First-principles data

crystal, system, method, remark, result
"surface reaction SiF3N(CH3)2* → N(CH3)2* + SiF3* on C54 TiSi2(131) (Si/Ti termination, a < b < c setting)", -, RPBE//rev-vdW-DF2, not checked against measurements, reaction energy (each species adsorbed separately) -0.73 eV
decomposition of surface-bound CCCH2O to surface-bound CH2CC and oxygen adatom on Ir(100), -, rev-vdW-DF2, not checked against measurements, reaction energy (each species adsorbed separately) -0.55 eV
CHCCHCC* dissociation to CHCCCC* + H* on the RuAl(110) surface exposing both Al and Ru, -, rev-vdW-DF2, not checked against measurements, reaction energy (each species adsorbed separately) 0.68 eV
dissociation of adsorbed SiBr2I2 into adsorbed SiBr2I and adsorbed I on the Si-terminated (021) surface of ZrSi2 (c < a < b setting), -, RPBE//rev-vdW-DF2, not checked against measurements, reaction energy (each species adsorbed separately) -1.19 eV
CHCHCHCHCCH* dissociation to CHCCHCHCHC* + H* on the TiN(100) surface exposing both N and Ti, -, optB88-vdW//rev-vdW-DF2, not checked against measurements, reaction energy (each species adsorbed separately) 0.87 eV
otherwise H-covered Ge(001)-2×1, "reaction SnCl2(g) → SnCl2* (addition to dangling bonds; the Sn atom bridges the two sites) at the two atoms of one dimer (bare Ge and bare Ge), 2.56 nm² cell", HSE06-D3(BJ)//r2SCAN+rVV10, not checked against measurements, reaction energy (from the separated reactants to the product) -1.36 eV
SiH3CH3* → SiH2CH3* + H* step on Si-terminated CoSi2(111) at a PF3 precoverage of 1.8 nm⁻², 1.12 nm² cell, rev-vdW-DF2, not checked against measurements, reaction energy (each species adsorbed separately) -0.79 eV
dissociation of adsorbed SiCl3N(C(CH3)(NCH(CH3)2))(CH(CH3)2) into adsorbed iPr-amd and adsorbed SiCl3 on the Ni/Si-terminated NiSi(010) surface (axes b < a < c), "iPr-amd: N,N'-diisopropylacetamidinate", rev-vdW-DF2, "not checked against measurements; a lower, chelated state may have been missed", reaction energy (each species adsorbed separately) -1.43 eV
reaction Pt(CH3)3(Cp)* → Pt(cyclo[CCHCHCHCH])(CH3)3* + H* on Pt(111), -, RPBE//rev-vdW-DF2, "this method puts whole depositions too far uphill; an adsorbate's ring lies on the surface, and has nearly left its metal; a pose with a barely broken bond is lower", reaction energy (each species adsorbed separately) -0.66 eV
Ni(TMEDA)Cl2* + AlH3* → Ni(TMEDA)Cl* + AlH3Cl* on Al-terminated Ni2Al3(10-11), tmeda: tetramethylethylenediamine, optB88-vdW//rev-vdW-DF2, this method puts whole depositions too far uphill, reaction energy (each species adsorbed separately) -0.39 eV
the reaction CH3O* → HCHO* + H* on Rh(100), -, optB88-vdW//rev-vdW-DF2, not checked against measurements, reaction energy (each species adsorbed separately) -0.22 eV
"bond-breaking step CH3C(CH2)(CH3)N* → CH3C(CH2)CH3* + N* on boron-precovered molybdenum (110), 23.2 B nm⁻²", 1.12 nm² cell, rev-vdW-DF2, not checked against measurements, reaction energy (each species adsorbed separately) -0.28 eV